Calculated properties

Formula & Space group & System & Theory & Remark & Isotropic hyperfine coupling constant of ¹⁸¹Ta [MHz] \\
\hline
diamond cubic Si & Fd-3m & Ta on Si's site, charge 0, spin 1/2, about D2d symmetry, nucleus: Ta with 4 Si at 2.51 Å, part of the defect and with the most spin & DD-PBE0 on HSE06 geometries & transition-metal guests' couplings missed their lab check; much of the isotropic part may be the PAW potential's error; the PAW potential made test molecules' isotropic parts too large; the orbital term is left out, and may be large; the isotropic part lacks core polarization & -121 \\
beta-silicon nitride & - & Ta_i, charge +2, spin 3/2, about S6 symmetry, nucleus: Ta with 6 N at 2.37 Å, part of the defect and with the most spin & PBEsol on HSE06 geometries & transition-metal guests' couplings missed their lab check; much of the isotropic part may be the PAW potential's error; the PAW potential made test molecules' isotropic parts too large; the orbital term is left out, and may be large; the isotropic part lacks core polarization & 418 \\
monoclinic hafnia & - & Ta_Hf, charge -1, spin 1, about C1 symmetry, nucleus: Ta with 7 O at 2.10 to 2.26 Å, part of the defect and with the most spin & PBEsol on HSE06 geometries & transition-metal guests' couplings missed their lab check; much of the isotropic part may be the PAW potential's error; the PAW potential made test molecules' isotropic parts too large; the orbital term is left out, and may be large; the isotropic part lacks core polarization & -236 \\